[HISS] vacant O site in amorphous In–Zn oxide (In:Zn = 2:1), number of atoms: 168, sample index: 1 (remark: a learned potential made the glass; not checked against measurements): Em (long-range, from the deepest site), q = +2 = 0.99 eV